Simulation summary

DFT (r2SCAN) predicts that monoclinic barium gallium nitride Ba$_{3}$Ga$_{3}$N$_{5}$ in No. 15 has a minimum vertical gap E$_{g}$,dir of the model's initial r²SCAN bands of 2.01 eV.
Boltzmann transport with scattering in proportion to the density of states (r2SCAN's bands fitted to HSE06's, with spin-orbit coupling) predicts that CdSbAs in I212121 (temperature: 600, bands: hse06) has a S (undoped, T = 600 K, τ⁻¹ ∝ DOS) of -240 μV K⁻¹.